Within PBEsol on HSE06 geometries, a defect pair of a Sc-on-Hf substitution and a Si-on-Hf substitution in o-hafnium dioxide [Pca2$_1$] (charge 0, spin 1/2, about C1 symmetry, nucleus: O with 1 Si at 1.86 Å and 2 Hf at 2.09 to 2.21 Å, 2.28 Å from the atom with the most spin) (remark: a lower, rearranged state exists; the electron may be partly the host's own) is found to have an isotropic ¹⁷O hyperfine constant A$_{iso}$ of -28.9 MHz, an anisotropic ¹⁷O hyperfine coupling constant b (A∥ = a + 2b) of -37.4 MHz, a quadrupolar coupling constant χ of oxygen-17 of -2.86 MHz and a spin-up minus spin-down electron count in the atom's Voronoi cell of 0.234 electrons.
A defect pair of a Ge-on-Al substitution and H at an interstitial site in wurtzite aluminium nitride [P6$_3$mc] (q = 0, point group Cs) was studied in PBEsol at r²SCAN's lattice, where its H-Ge bond distance at the defect site equals 1.723 Å.
Within RPBE at r²SCAN's lattice, C on O's site next to N on O's site in α-Al2O3 [R-3c] (charge +2, C1 symmetry) is found to have a C-N bond distance at the defect site of 1.415 Å.
An F atom (bonded to 3 Zn of the surface) of reacted HF (split into F (on Zn) and H (on O)) on fluorinated hexagonal (wurtzite) ZnO(10$\bar{1}$0) with a surface F density of 11.9 nm⁻² (adsorbed at a surface density of 0.75 × 10¹⁴ per cm²) was studied in r²SCAN on r²SCAN+rVV10 geometries (remark: the surface is metastable, as it has a lower form; other products may be lower), where its initial-state Bader charge of F (no core hole) equals -0.77 e, its final-state Bader charge of F, including the core-hole charge equals -0.04 e and its number of electrons gained by the adsorbate on core-hole formation from Bader analysis, which overestimates the charge transfer equals 0.28.
Within RPBE, HfC [Fm-3m] (in tension along [110], other stresses relaxed) (remark: not checked against measurements; in r2SCAN an instability sets in before the peak) is found to have a nominal tensile strain at the stress maximum of 27.5 %.
Within HSE, In on Hf's site near the interface of amorphous HfO2 on amorphous InGa3Zn2O8 (2.2 Å into the amorphous HfO2 from interface 2, at a site bonded to 6 O) (remark: one site in one model; a metastable level; involves a charge at which the stack's own anions bond to each other; this method missed its lab check) is found to have a +1/0 CTL referenced to the VBM of amorphous InGa$_3$Zn$_2$O$_8$ of 1.37 eV, an E$_{CBM}$(a-InGa$_3$Zn$_2$O$_8$) − ε(+1/0) of 1.49 eV, a +1/0 CTL referenced to the VBM of amorphous HfO$_2$ of 1.29 eV and an E$_{CBM}$(a-HfO$_2$) − ε(+1/0) of 4.26 eV.
The reaction Ga* + 3 F* + 2 SiBr4(g) → Ga vacancy + GaFBr2(g) + 2 SiFBr3(g) at a top Ga atom (originally bonded to 5 F) on 5-coordinated surface site of GaF$_3$ (01$\bar{1}$2) (2.01 nm² supercell) was studied in ωB97M-V//r²SCAN+rVV10 (remark: r2SCAN+rVV10 missed its lab check on which materials etch), where its overall reaction energy, normalized per atom removed equals 2.38 eV.
Within HSE, a defect pair of a Ca-on-Zr substitution and a Ta-on-Zr substitution in baddeleyite (zirconium oxide) (charge -2, spin 1/2, about C1 symmetry, nucleus: Zr with 7 O at 1.98 to 2.34 Å, 3.9 Å from the atom with the most spin) (remark: hardly checked against measurements for such a metal; the isotropic part is numerically unsure by about 3 MHz; the isotropic part lacks core polarization) is found to have a smallest-magnitude principal value of the ⁹¹Zr hyperfine tensor of 4.14 MHz, an A(⁹¹Zr) principal value (middle in magnitude) of 5.84 MHz and a ⁹¹Zr principal hyperfine coupling constant of largest magnitude of 8.59 MHz.
the hydroxylated, reconstructed SrO-terminated (001) surface of tetragonal SrTiO$_3$, with OH bridging two Sr and lattice OH, after replacing 5.0 OH per nm² by Cl (1.21 nm² supercell) was studied in r²SCAN+rVV10 (remark: a rebuilt layer, which a real surface needn't reach; from a provisional projection), where its pre-modification mean ICOHP of the back bonds to O that survive, at surface Ti that becomes bonded to 1 added Cl equals -4.83 eV and its final-state average ICOHP of the unbroken back bonds to O of surface Ti atoms having 1 added Cl neighbours equals -5.09 eV.
Within r²SCAN+rVV10//rev-vdW-DF2, the reaction Ru(chd)(CO)3* → Ru(CO)3* + chd* on Ru(10-15) precovered with 5.9 CO per nm² (1.69 nm² cell, chd: 1,3-cyclohexadiene) (remark: the same calculation in rev-vdW-DF2 missed its lab check on clean surfaces' barriers; the barrier may be far too high, as the path may not begin at the reactant's lowest pose; any barrier to entering the layer is left out; DFT didn't follow the whole path) is found to have a transition-state energy referenced to the vapor-phase reactant of -3.28 eV.
an isolated slab with 6 metal-atom layers built from bulk ferroelectric Pca21 ZrO$_2$ in the (111) orientation (polar axis c, with 1 × (OH⁻ added on the positive face and H⁺ added on the negative face), doped with 1 La for Zr and 1 interstitial H per 46 Å² cell, dopants in the outermost cation layer at the polarization's positive face) was studied in PBEsol on r²SCAN+rVV10 geometries (remark: not checked against measurements), where its E$_{sol}$ (from H$_2$O and hexagonal La$_2$O$_3$, releasing m-ZrO$_2$) equals -2.048 eV per La.
Within DD-PBE0 on HSE06 geometries, a defect pair of an In-on-Ga substitution and a Mg-on-Ga substitution in monoclinic gallia (charge +1, spin 1, on the Ga site with 6 O at a mean 2.00 Å and the Ga site with 6 O at a mean 2.00 Å, about C1 symmetry, nucleus: Mg with 6 O at 1.96 to 2.15 Å, part of the defect, 2.15 Å from the atom with the most spin) (remark: the isotropic part lacks core polarization) is found to have a ²⁵Mg isotropic hyperfine coupling constant of 1.98 MHz and a b(²⁵Mg) = (A∥ − a)/2 of 0.14 MHz.
polar orthorhombic (Pca21) Hf0.5Zr0.5O2 with La on 12.5% of the cation sites, Ti on 6.25% of the cation sites and compensating vacancies on 3.12% of the O sites (stress-free, one quasi-random Hf13Zr13La4Ti2O62 cell) was studied in HSE (remark: not checked against measurements), where its orientationally averaged ε$_∞$ equals 4.49.
Within RPBE on r²SCAN geometries, interstitial Cr in HfN [Fm-3m] (remark: not checked against measurements) is found to have a solution energy of Cr relative to bulk Cr of 7.88 eV.
Within r²SCAN with HSE06 band edges, K at an interstitial site in AlInP$_2$ [P$\bar{4}$m2] (Δμ$_i$ = 0 for all elements, relative to the elemental phases) (remark: a lower state may be missing; not checked against measurements) is found to have a formation energy with the Fermi level at midgap of 2.66 eV and a favored charge state for the Fermi level at the gap center of 1 e.
Within r²SCAN+rVV10, SiHMe3 adsorbed on fluorinated rutile SnO2(110), with 4.7 terminal F and 4.7 bridging F per nm² (non-dissociative adsorption, θ = 0.78 nm⁻²) (remark: at best metastable, as a reacted form is lower in r2SCAN+rVV10) is found to have a minimum H-Sn distance between adsorbate H and surface Sn of 2.06 Å, a largest Si-H bond length change upon adsorption of 0.086 Å and a largest Si-C bond length change upon adsorption of -0.020 Å.